According to HISS, near-interface nitrogen vacancy in a-Al2O3/a-Si3N4 (site in the amorphous Si3N4 film, 4.1 Å off interface 2, CN = 2 (Si)) (remark: one site in one model; the same calculation in HSE06 missed its lab check) has a transition level above valence band of amorphous Si3N4 (+1/0) of 3.41 eV and a transition level above valence band of amorphous Si3N4 (0/-1) of 3.63 eV. At the DFT-r2SCAN level, extra N atom at an interstitial site near the SiO2/Si3N4 interface (d = 1.1 Å into a-SiO2 (interface 2), coordination 1 N + 1 Si for charge +1 and 3 Si for charge -3) (remark: one site in one model; a metastable level in HSE06; includes a wider rearrangement of the stack; the defect moves or rebonds away from this site; not converged with the cell's size; the same calculation in HSE06 missed its lab check) shows a transition level above valence band of amorphous Si3N4 (-1/-2) of 2.44 eV. According to DFT-HSE06, an N vacancy near the interface of Si3N4 on Si(111) (0.8 Å into the amorphous Si3N4 from interface 1, at a site bonded to 3 Si) (remark: one site in one model; one charge is only metastable; this method missed its lab check) has a transition level above valence band of amorphous Si3N4 (+1/-1) of 2.66 eV and a transition level below conduction band of amorphous Si3N4 (+1/-1) of 1.79 eV.